InGaZnO4 (amorphous, low density, 5.24 g/cm³), O atom (bonded to 2 In, 1 Ga and 1 Zn; to 2 In and 1 Ga without the defect; 2.85 Å from the defect) at an O vacancy holding one H (charge +1; as H on metal; the missing O was bonded to 2 Ga and 1 Zn; nearest metals Ga at 1.7 Å, Zn at 1.8 Å, Ga at 2.8 Å, Zn at 3.4 Å and Ga at 3.7 Å)
functional: r2SCAN meta-GGA
remark: not checked against measurements; a learned potential made the glass; the structure isn't a minimum in HSE06; includes a lasting rearrangement of the glass; without the cell's charged background, about 0.2 eV higher per unit of positive charge; with the core hole its sign may differ
ΔEB(O 1s, initial state) with respect to the pristine-film O average: 0.31 eV
O 1s binding energy shift in the initial-state approximation, relative to the same atom without the defect: 0.48 eV